Calculated properties

According to LDA, monoclinic CdZn2SeTe2 (space group Cm, monoclinic) has a volume of 27 A^3/atom.
At the PET-OMat-S (machine-learned potential) level, orthorhombic TiVW2N2 (space group C2221, orthorhombic) (under biaxial strain of -1% in the (001) plane) shows a volume of 12 A^3/atom.